{"compound": "hexagonal HfMoN2", "space_group": "P-6m2, hexagonal", "system": "(11-20) surface, 8.8-Å-thick slab", "method": "PBE", "work function [eV]": 4.06}
{"compound": "Fe2Ni3", "system": "thin (100)-oriented layer, ~7 Å thick ({211} of the parent cubic lattice), outermost Ni replaced by Pt", "method": "r2SCAN", "work function [eV]": 4.78}
{"compound": "CoCuAl", "space_group": "I4mm", "system": "(100) surface, 7.2 Å film", "method": "PBE", "work function [eV]": 4.32}
{"compound": "monoclinic ordered TiSi0.5Ge0.5", "space_group": "C2/m, monoclinic", "system": "(100) surface, 4.4-Å-thick slab", "method": "r2SCAN", "work function [eV]": 3.61}
{"compound": "CIY", "system": "atomically thin sheet", "method": "PBEsol", "work function [eV]": 4.47}
{"compound": "orthorhombic ordered W0.5Mo0.5", "space_group": "Cmmm, orthorhombic", "system": "(100) surface, 9.4-Å-thick slab", "method": "PBEsol", "work function [eV]": 4.13}
{"compound": "CaC2-type LuC2", "space_group": "I4/mmm", "system": "(100) surface, 8.8 Å film", "method": "PBEsol", "work function [eV]": 3.48}
{"compound": "PdAuSn6Bi2", "space_group": "P2", "system": "(001) surface, 17.6 Å film", "method": "r2SCAN", "work function [eV]": 4.11}
{"compound": "monoclinic MoNbS6W", "space_group": "Cm, monoclinic", "system": "atomically thin sheet, 2-layer stack", "method": "rev-vdW-DF2", "work function [eV]": 6.09}
{"compound": "MnNi2Ge2", "space_group": "Cmcm", "system": "(001) surface, 9.9 Å film", "method": "PBEsol", "work function [eV]": 4.80}
{"compound": "monoclinic C5HfNb2Ta2", "space_group": "Cm, monoclinic", "system": "(010) surface, 4.5-Å-thick slab", "method": "PBE", "work function [eV]": 3.34}
{"compound": "tetragonal TaTe4", "space_group": "P4/mcc, tetragonal", "system": "(110) surface, 13.8-Å-thick slab", "method": "PBEsol", "work function [eV]": 3.99}